With DD-PBE0 on HSE06 geometries, we obtain for C_{N}-O_{i} in β-silicon nitride (charge +2, spin 1/2, on the N site with 3 Si at a mean 1.73 Å, about C1 symmetry, nucleus: C with 1 O at 1.38 Å, 1 N at 1.46 Å and 1 Si at 1.85 Å, part of the defect and with the most spin) a ¹³C Fermi contact term a of 121 MHz, a b(¹³C) (where A∥ = a + 2b) of 77.1 MHz and a local spin population from Voronoi analysis of 0.697 electrons. Calculations on C on Si's site next to a vacancy of Si in 4H-SiC (space group P63mc) (4H polytype, charge -1, spin 3/2, on the hexagonal site of Si and the quasi-cubic site of Si, about Cs symmetry, nucleus: C with 1 C at 1.69 Å and 3 Si at 1.93 to 1.94 Å, 2.73 Å from the atom with the most spin) with r2SCAN on HSE06 geometries (remark: in a test radical the isotropic part was over 25% off the all-electron value) yield a ¹³C Fermi contact term a of 14.4 MHz and a b(¹³C) (where A∥ = a + 2b) of -0.84 MHz. With r2SCAN on HSE06 geometries, we obtain for a C_{i} center in m-hafnium dioxide (charge +3, spin 1/2, about C1 symmetry, nucleus: C with 3 O at 1.35 to 1.39 Å and 3 Hf at 2.62 to 2.74 Å, part of the defect and with the most spin) (remark: this charge is never the stable one; in a test radical the isotropic part was over 25% off the all-electron value) a ¹³C Fermi contact term a of 509 MHz and a b(¹³C) (where A∥ = a + 2b) of 65.1 MHz. Calculations on C_{Si}-N_{i} in silicon (Si) (charge 0, spin 1/2, about C1 symmetry, nucleus: C with 4 Si at 1.91 to 2.01 Å, part of the defect, 1.91 Å from the atom with the most spin) with r2SCAN on HSE06 geometries (remark: in a test radical the isotropic part was over 25% off the all-electron value) yield a ¹³C Fermi contact term a of 37.5 MHz and a b(¹³C) (where A∥ = a + 2b) of 2.49 MHz. Calculations on a F_{C} center in cubic diamond (carbon) (charge 0, spin 3/2, about C3v symmetry, nucleus: C with 4 C at 1.47 to 1.55 Å, 1.47 Å from the atom with the most spin, mean of 3 alike) with r2SCAN on HSE06 geometries (remark: a state with opposed spins is lower; not HSE06's ground state; in a test radical the isotropic part was over 25% off the all-electron value) yield a ¹³C Fermi contact term a of -11.0 MHz and a b(¹³C) (where A∥ = a + 2b) of 0.52 MHz. With r2SCAN on HSE06 geometries, we obtain for C_{Si}-Sn_{Si} in α-quartz silicon dioxide (space group P3221, No. 154) (charge +1, spin 1/2, about C1 symmetry, nucleus: C with 3 O at 1.26 to 1.29 Å, part of the defect, 2.53 Å from the atom with the most spin) (remark: in a test radical the isotropic part was over 25% off the all-electron value) a ¹³C Fermi contact term a of 0.06 MHz and a b(¹³C) (where A∥ = a + 2b) of 0.99 MHz.